First-principles data

HSE06 predicts that CuInAl3GaO8 [R3m] has a volume of 10.1 Å³ per atom.
vdW-DF2 gives InSiTe3 [P-31m] a volume of 35.9 Å³ per atom.
PBEsol predicts that Fr5CuO2Po [P4/mmm] (+1.5% uniaxial strain along [110]) has a volume of 39.1 Å³ per atom.
PBEsol predicts that BaCdPH [P63mc] has a theoretical band gap of 1.03 eV.
r2SCAN gives TiCuZnGa [Pmmm] (on the lattice of TiAuZnGa) a density of states within about 0.2 eV of the Fermi level of 0.720 states/eV per atom, a mean Fermi velocity of 3.723 10⁵ m/s, a Drude plasma energy (mean over directions) of 4.609 eV and a resistivity times mean free path, ρλ (mean over directions) of 10.35 10⁻¹⁶ Ω m².
r2SCAN predicts that CdZn3S3Te [P3m1] (P = 1 GPa) has a lowest optical phonon at the zone centre (negative if imaginary) of 38.75 cm⁻¹.
r2SCAN+D3(BJ) gives rocksaline MgMoN2 a static dielectric constant of 15.0.
PET-OMAD-S (machine-learned potential) predicts that Li3YP2 [P-3m1] (remark: without LO-TO splitting) has a highest zone-center phonon of 478 cm⁻¹.
PBEsol predicts that Sr2LaTaO6 [R-3] has an elastic constant C44 of 39.96 GPa, a highest zone-centre vibration of the computed cell of 764.7 cm⁻¹, a Poisson's ratio (Hill average) of 0.330, a longitudinal speed of sound in a polycrystal of 5.425 km/s, a transverse speed of sound in a polycrystal of 2.731 km/s and an elastic Debye temperature of 369.6 K.
r2SCAN+SOC gives BaCaBeSb2 [Cmc21] (at 0.5 GPa) a volume of 29.8 Å³ per atom.
vdW-DF2 predicts that LaYSc2Au4Al4 [C2/m] has a volume of 22.2 Å³ per atom.
PBE0 predicts that Al5P2AsBi2 [C2] has a theoretical smallest direct gap of 2.433 eV.
HSE06 gives LaO2 [C2/m] a theoretical smallest direct gap of 5.397 eV.
PBEsol gives RbNaTe [P4/nmm] a theoretical smallest direct gap of 1.957 eV.
PBEsol gives Lu2B2O4SeS [Cm] a static dielectric constant of 10.6.
Stillinger-Weber (force field) predicts that CdZn4S3Te2 [R3m] (at 1 GPa) has a volume of 24.0 Å³ per atom.